Calculated properties

Calculations on chalcopyrite silver aluminium diselenide with DFT-PBE yield a lowest optical phonon frequency at Γ (imaginary shown as negative) of 29.06 cm-1.

Calculations on CoCu2Ni (space group Cm, No. 8) with SevenNet-l3i5 (machine-learned potential) yield a lowest optical phonon frequency at Γ (imaginary shown as negative) of 120.8 cm-1.

With SevenNet-0 (machine-learned potential), we obtain for Ga2AlNP2 (space group Imm2, No. 44) (at 5 GPa) a lowest optical phonon frequency at Γ (imaginary shown as negative) of 92.44 cm-1.

With GFN1-xTB (tight binding), we obtain for MoSi3C4 (space group P3m1, No. 156) a lowest optical phonon frequency at Γ (imaginary shown as negative) of 87.13 cm-1.

With DFT (LDA), we obtain for Ga2AlSbAs2 (space group I-4m2, No. 119) a lowest optical phonon frequency at Γ (imaginary shown as negative) of 58.48 cm-1.

With DFT-PBE, we obtain for ordered RuGe0.75Si0.25 (space group R3, No. 146) a lowest optical phonon frequency at Γ (imaginary shown as negative) of 122.7 cm-1.

Calculations on Ru3Cu3Al2 (space group R-3m, No. 166) with PET-OMat-S (machine-learned potential) yield a lowest optical phonon frequency at Γ (imaginary shown as negative) of 106.6 cm-1.

With MACE-MPA-0 (machine-learned potential), we obtain for Al2PSb (space group R3m) a lowest optical phonon frequency at Γ (imaginary shown as negative) of 75.76 cm-1.

Calculations on Ce2YLuO6 (space group P3m1, No. 156) with SevenNet-l3i5 (machine-learned potential) yield a lowest optical phonon frequency at Γ (imaginary shown as negative) of 58.37 cm-1.

With PET-OMat-S+D3(BJ) (machine-learned potential), we obtain for ordered MgSe0.2Te0.8 (space group I-4, No. 82) a lowest optical phonon frequency at Γ (imaginary shown as negative) of 54.58 cm-1.

With PET-OMat-S (machine-learned potential), we obtain for ZrNiGe2 (space group Immm, No. 71) a lowest optical phonon frequency at Γ (imaginary shown as negative) of -57.02 cm-1.

With SevenNet-0 (machine-learned potential), we obtain for ScB4N5 (space group R3m, No. 160) a lowest optical phonon frequency at Γ (imaginary shown as negative) of -102.0 cm-1.